{"compound": "Bi5Sb7", "space_group": "Cm", "system": "(010) surface, 6.6 Å film", "method": "hybrid DFT (HSE06)", "computed smallest direct gap [eV]": 0.734}
{"compound": "Au1 S2 Tl1", "space_group": "P4/mbm", "system": "(100) slab, d_slab = 14.8 Å", "method": "r2SCAN+SOC", "computed smallest direct gap [eV]": 0.850}
{"compound": "cadmium(II) selenide", "space_group": "P4₂/mnm", "system": "(001) slab, d_slab = 8.6 Å", "method": "N12", "computed smallest direct gap [eV]": 1.556, "experiment": "bulk CdSe (P63mc): band gap 1.74 eV (300 K)"}
{"compound": "InSnBr3", "space_group": "R3c", "system": "(11-20) surface, 11.9 Å film", "method": "HISS", "remark": "doubtful: the cells may differ in a second way, such as a distortion that only some of them made, so their differences needn't come from the stated change", "computed smallest direct gap [eV]": 3.184}